Simulation summary

| formula | system | method | remark | result |
|---|---|---|---|---|
| reaction Rh(CH2CHCHCH2)(Cp)* → Rh(cyclo[CCHCHCHCH])(CH2CHCHCH2)* + H* on Rh(100) | - | r2SCAN+rVV10//rev-vdW-DF2 | this method puts whole depositions too far uphill; an adsorbate's ring lies on the surface, and has nearly left its metal | reaction energy (each species adsorbed separately) -0.67 eV |
| the reaction SiH3CH3* → CH3* + SiH3* on Si-terminated C54-TiSi2(111) precovered with 3.7 N(CH3)2 per nm² | 1.36 nm² cell | RPBE//rev-vdW-DF2 | not checked against measurements | reaction energy (each species adsorbed separately) 1.17 eV |
| the reaction Al(CH3CH(CH2)CH3)2* + Ni(tmeda)Cl2* → Al(CH3CH(CH2)CH3)2Cl* + Ni(tmeda)Cl* on Al-terminated Ni2Al3(10-11) | tmeda: tetramethylethylenediamine | RPBE//rev-vdW-DF2 | this method puts whole depositions too far uphill | reaction energy (each species adsorbed separately) -0.49 eV |
| the reaction N2H4* → NH2NH* + H* on Ru(10-15) precovered with 1.2 dmbd per nm² | 1.69 nm² cell, dmbd: 2,3-dimethylbutadiene | rev-vdW-DF2 | not checked against measurements | reaction energy (each species adsorbed separately) -0.55 eV |
| CH3N(CH3)CH2CH2NCH3(ads) → CH3N(CH3)CH2CH2NCH2(ads) + H(ads) on Al-terminated NiAl(100) | - | optB88-vdW//rev-vdW-DF2 | not checked against measurements | reaction energy (each species adsorbed separately) -0.50 eV |
| CH2N* dissociation to HCN* + H* at the (111) surface of platinum | - | rev-vdW-DF2 | not checked against measurements | reaction energy (each species adsorbed separately) 0.18 eV |
| I elimination from SiI3OC(CH3)(CHC(CH3)(O))* on Ni/Si-terminated NiSi(010), lattice axes ordered b < a < c, yielding SiI2OC(CH3)(CHC(CH3)(O))* + I* | - | rev-vdW-DF2 | not checked against measurements; a lower, chelated state may have been missed | reaction energy (each species adsorbed separately) -1.52 eV |
| Si0.5Ge0.5(100) (2×1) reconstruction with one F on each atom of the dimers | etch step (*Ge)GeF3 + *Ge-F → *Ge + *Ge + GeF4(g) (GeF4 leaving, with a neighbour's F; once the site has reacted with 2 F2), lateral cell area of 1.22 nm² | HSE06-D3(BJ)//r2SCAN+rVV10 | not checked against measurements; one random arrangement of the alloy | reaction energy (to the adsorbed products, before desorption) 1.03 eV |
| a-SiO2 at a surface coverage of 4.1 OH/nm² | reaction (O)2Zr(NMe2)2* + H2O → (O)2Zr(NMe2)(OH)* + HNMe2 (co-reactant's ligand exchange; following O-H* + Zr(NMe2)4 → O-Zr(NMe2)3* + HNMe2 and then O-H* + O-Zr(NMe2)3* → (O)2Zr(NMe2)2* + HNMe2; the grafted Zr is bonded to two O and one OH of the surface), periodic cell with a 1.45 nm² cross section | r2SCAN+rVV10 | not checked against measurements; one patch of a glass that a learned potential made | reaction energy (from the separated reactants to the separated products) -0.51 eV; reaction energy (from the separated reactants to the separated products, at the best site found) -0.61 eV; reaction energy (from the separated reactants to the adsorbed products, before desorption) -1.66 eV; desorption energy of the gaseous product 1.15 eV |
| the reaction NiCl2* + H* → NiCl* + HCl* on Ni(111) | - | optB88-vdW//rev-vdW-DF2 | this method puts whole depositions too far uphill | reaction energy (each species adsorbed separately) 1.77 eV |
| Al(N(CH3)2)2* + RuF5* → Al(N(CH3)2)2F* + RuF4* on the Al/Ru-terminated RuAl(110) surface | - | rev-vdW-DF2 | this method puts whole depositions too far uphill | reaction energy (each species adsorbed separately) -2.09 eV |
| the reaction CH3OH* → CH2OH* + H* on Ir(111) precovered with 2.9 CH2CHCH2 per nm² | 1.03 nm² cell | rev-vdW-DF2 | not checked against measurements | reaction energy (each species adsorbed separately) -0.11 eV |
| surface step Si2H6* + F* → SiH3SiH2* + HF* on the Si-terminated TaSi2(10-12) surface carrying 15.7 preadsorbed F per nm² | simulation cell of 1.53 nm² in the surface plane | RPBE//rev-vdW-DF2 | not checked against measurements; the surface itself rearranges; the layer rearranges into a lower form than its reference; it may split as it lands; the layer rearranges into a higher form than its reference, and a lower one may exist; an adsorbed state may be short-lived; the layer has a lower arrangement that the search missed; the search may have missed a lower arrangement of the layer; may include a further rebuilding of the surface | reaction energy (each species adsorbed separately) 1.24 eV |
| Ta2O5 in the amorphous state | reaction Ta-O + H2S → Ta-SH + H-O of one molecule with one Ta-O bond, single 1.84 Å bond picked for low TS energy, attacked Ta 6-fold coordinated by O, leaving O 2-fold coordinated by Ta, bond angle at that O 141° | rev-vdW-DF2 on r2SCAN+rVV10 geometries | the same calculation in r2SCAN+rVV10 missed its lab check on reaction energies; a learned potential made the glass; other bonds change too; the search is unsure in glasses with a metal; the attacked bond doesn't fully break | reaction energy (from the free gas and the empty glass, negative if favourable) 0.60 eV |
| reaction ZrF4* + AlH2* → AlH2F* + ZrF3* on Al-terminated D023-ZrAl3(110) | - | r2SCAN+rVV10//rev-vdW-DF2 | this method puts whole depositions too far uphill | reaction energy (each species adsorbed separately) 0.50 eV |
| H elimination from cyclo[C(CH3)CH2CH2CH2CH2]* to cyclo[C(CH3)CH2CH2CH2CH]* + H* on HfSi(210) with Si termination (axes b < c < a) | - | RPBE//rev-vdW-DF2 | not checked against measurements | reaction energy (each species adsorbed separately) -0.11 eV |
| GeSe2 in the amorphous state | reaction Ge-Se + HF → Ge-F + H-Se of one molecule with one Ge-Se bond, single 2.56 Å bond picked for low TS energy, attacked Ge 2-fold coordinated by Se, leaving Se 2-fold coordinated by Ge, bond angle at that Se 111° | r2SCAN+rVV10 | this method missed its lab check on reaction energies; a learned potential made the glass | reaction energy (from the free gas and the empty glass, negative if favourable) -0.26 eV |
| GeSe in the amorphous state | reaction Ge-Ge + HCl → Ge-Cl + H-Ge of one molecule with one Ge-Ge bond, one selected 2.58 Å bond with a low TS, the attacked Ge bonded to 3 Se and 1 Ge, the leaving Ge bonded to 1 Se and 2 Ge at 93° and 97° to the bond | r2SCAN+rVV10 | this method missed its lab check on reaction energies; a learned potential made the glass; the attacked bond doesn't fully break | reaction energy (from the free gas and the empty glass, negative if favourable) 0.24 eV |
| WF6 + Al → WF5 + AlF reaction with all species adsorbed on W(110) | - | r2SCAN+rVV10//rev-vdW-DF2 | this method puts whole depositions too far uphill; an adsorbed state has a lower form, perhaps behind a barrier | reaction energy (each species adsorbed separately) -2.92 eV |
| H-terminated diamond(111), one H per top-layer C atom | etch step (*C)2CH2 → the surface without it + CH2(g) (CH2 leaving; once the site has reacted with 1 H2), periodic slab with a lateral area of 0.88 nm² | rev-vdW-DF2//r2SCAN+rVV10 | r2SCAN+rVV10 missed its lab check on desorption | reaction energy (to the separated products) 4.10 eV |
| cleavage of one H atom from adsorbed SiHBr2 to form SiBr2* and H* on the Sc/Si termination of ScSi(010) (axes chosen so that c < a < b) | - | RPBE//rev-vdW-DF2 | not checked against measurements; an adsorbate has partly split | reaction energy (each species adsorbed separately) -0.20 eV |
| CH3CH2OH* → CH3CH2O* + H* on Mo(110) already carrying 5.3 × 10¹⁴ I adatoms/cm² | simulation cell of 1.12 nm² in the surface plane | RPBE//rev-vdW-DF2 | not checked against measurements; the layer rearranges into a higher form than its reference, and a lower one may exist | reaction energy (each species adsorbed separately) -0.54 eV |
| amorphous Si2N2O with 1.7 NH2, 3.4 OH and 3.4 NH per nm² | etch step (*NH)2(*O)SiF + HCl(g) → (*NH)(*O)SiClF + *NH2 (HCl breaking the Si-N back bond), at the Si that starts bonded to F at 1.59, O at 1.64, N at 1.69 and N at 1.71 Å, whose 1.71 Å bond breaks, 1.18 nm² cell | rev-vdW-DF2//r2SCAN+rVV10 | not checked against measurements; its edge-sharing tetrahedra may be unusually reactive; one patch of a glass that a learned potential made; one site of one small amorphous model; the surface is metastable, as it has a lower form | reaction energy (from the separated reactants to the product) -0.61 eV |
| ZnF2(110) with an extra ZnF2 formula unit | ligand transfer F* + SiHCl(CH3)2 → Cl* + SiHF(CH3)2, which hands Cl to the added Zn atom (originally bonded to 5 F), lateral cell area of 1.65 nm² | RPBE//r2SCAN+rVV10 | not checked against measurements; the product has a lower form | reaction energy (from the most strongly bound state found to the separated products) 0.06 eV |
| the reaction HfHF* → HfH* + F* on Hf/N-terminated HfN(100) | - | optB88-vdW//rev-vdW-DF2 | this method puts whole depositions too far uphill | reaction energy (each species adsorbed separately) 0.82 eV |
| F loss from WOF4* to give WOF3* and F* on the Si-terminated (112) facet of tetragonal-phase WSi2 already carrying 12.1 O adatoms per nm² | simulation cell of 1.24 nm² in the surface plane | optB88-vdW//rev-vdW-DF2 | this method puts whole depositions too far uphill; the surface itself rearranges; an adsorbed state may be short-lived; it may split as it lands; the layer rearranges into a higher form than its reference, and a lower one may exist; may include a further rebuilding of the surface | reaction energy (each species adsorbed separately) -0.62 eV |
| dissociation of adsorbed Si2H6 into adsorbed SiH3SiH2 and H on the Ni-covered, Si-terminated NiSi2(111) surface (15.6 Ni nm⁻²) | simulation cell of 1.15 nm² in the surface plane | optB88-vdW//rev-vdW-DF2 | not checked against measurements; the surface itself rearranges; an adsorbate has partly split | reaction energy (each species adsorbed separately) 0.08 eV |
| amorphous La2Si2O7 | reaction La-O + CH3OH → La-OCH3 + H-O of one molecule with one La-O bond, at one 2.64 Å bond picked as typical, with the attacked La bonded to 8 O, and the leaving O to 1 Si and 3 La at angles of 94°, 98° and 113° to the bond | rev-vdW-DF2 on r2SCAN+rVV10 geometries | the same calculation in r2SCAN+rVV10 missed its lab check on reaction energies; a learned potential made the glass; other bonds change too; the search is unsure in glasses with a metal | reaction energy (from the free gas and the empty glass, negative if favourable) 1.55 eV |
| bare Al(111) surface | reaction CCTBA → CO* + C11H10Co2O5* (dissociative adsorption), 1.10 nm² slab cell | RPBE//r2SCAN+rVV10 | not checked against measurements | reaction energy (from the separated reactants to the product) 1.50 eV; reaction energy (from the separated reactants to the product, at the best site found) 1.07 eV |
| Ge(110) terminated with one F per outermost Ge atom | etch step (*Ge)(*GeF)GeF2 + Cl2(g) → (*Ge)GeClF2 + *GeClF (Cl2 breaking the Ge-Ge chain bond; once the site has reacted with 1 F2), lateral cell area of 1.36 nm² | r2SCAN+rVV10 | not checked against measurements | reaction energy (from the separated reactants to the product) -2.80 eV |
| reaction Zr(CH3)2(Cp)* → Zr(CH3)2* + (Cp)* on Si-terminated ZrSi2(021) (axes c < a < b) | - | RPBE//rev-vdW-DF2 | this method puts whole depositions too far uphill | reaction energy (each species adsorbed separately) 0.91 eV |
| hydroxyl-terminated α-Al2O3(0001), 15.3 bridging OH per nm² | reaction O-H* + (O)2Al(OiPr)* → (O)3Al* + iPrOH (later ligand exchange; following O-H* + AlMe2(OiPr) → O-AlMe(OiPr)* + CH4 and then O-H* + O-AlMe(OiPr)* → (O)2Al(OiPr)* + CH4; the grafted Al is bonded to two O and one OH of the surface), 1.37 nm² slab cell | RPBE//r2SCAN+rVV10 | not checked against measurements | reaction energy (to the separated products) 1.15 eV; reaction energy (to the adsorbed products, before desorption) 0.44 eV; desorption energy of the gaseous product 0.72 eV |